First-principles data

rVV10 run on Se4 Sn2 Te2 Ti1 (C2/m, No. 12), at 4.5 GPa finished: N(E) within ~0.2 eV of EF = 0.417 states/eV per atom
BEEF-vdW run on beta1-trinickel silicide, +4.5% shear strain between [110] and [001] finished: N(E) within ~0.2 eV of EF = 0.595 states/eV per atom, mean Fermi velocity ⟨vF⟩ = 1.449 10⁵ m/s, E_strain = 8.865 meV atom⁻¹, shear stress τ = 5.809 GPa
optB88-vdW run on Ni1 Ru2 (P-3m1, No. 164) finished: N(E) within ~0.2 eV of EF = 1.433 states/eV per atom, mean Fermi velocity ⟨vF⟩ = 3.586 10⁵ m/s, directionally averaged bare plasma frequency = 7.285 eV, ωp (basal plane) = 7.889 eV, c-axis Drude plasma frequency = 5.896 eV, orientation-averaged ρλ product = 4.412 10⁻¹⁶ Ω m²
hybrid DFT (HSE06) run on ordered La2Al2Se0.5S0.5 (C2/m, No. 12) finished: N(E) within ~0.2 eV of EF = 0.313 states/eV per atom
DFT (r2SCAN) run on As1 Cu4 (I4/m, No. 87), -2.4% uniaxial strain along [110] finished: N(E) within ~0.2 eV of EF = 0.282 states/eV per atom, E_strain = 1.919 meV atom⁻¹, uniaxial stress (+ tensile, − compressive) = -1.955 GPa
DFT (LDA) run on Rh1 W4 (I4/m, No. 87), on the lattice of W4Ag finished: N(E) within ~0.2 eV of EF = 1.058 states/eV per atom
optB88-vdW run on MoNiSi2 (Cm) finished: N(E) within ~0.2 eV of EF = 0.537 states/eV per atom, mean Fermi velocity ⟨vF⟩ = 2.778 10⁵ m/s
DFT (LDA) run on Ca1 Rh1 Si3 (I4mm, No. 107) finished: N(E) within ~0.2 eV of EF = 0.371 states/eV per atom
DFT (PBEsol) run on Co1 Mn2 Zn1 (P4mm, No. 99), at 2.5 GPa (remark: doubtful) finished: N(E) within ~0.2 eV of EF = 0.958 states/eV per atom, mean Fermi velocity ⟨vF⟩ = 1.456 10⁵ m/s, electron spin polarization in an energy window around EF = 62.94 %, highest spin magnetic moment among all atomic sites = 2.138 Bohr magnetons
AM05 run on C2 N1 Ti3 (P-3m1, No. 164), +2.4% uniaxial strain along [1-100] finished: N(E) within ~0.2 eV of EF = 0.243 states/eV per atom
DFT (PBEsol) run on As2 Cs1 Sb2 Sr1 (Pm, No. 6) finished: N(E) within ~0.2 eV of EF = 0.334 states/eV per atom, G_VRH = 10.87 GPa, aggregate Young's modulus Y (VRH) = 28.72 GPa, Voigt-Reuss-Hill Poisson ratio ν_VRH = 0.321, vL (polycrystal) = 2.784 km s⁻¹, shear sound speed (polycrystalline) = 1.430 km s⁻¹
r²SCAN+SOC run on Hf3 N4 Ta1 (P-6m2, No. 187) finished: N(E) within ~0.2 eV of EF = 0.331 states/eV per atom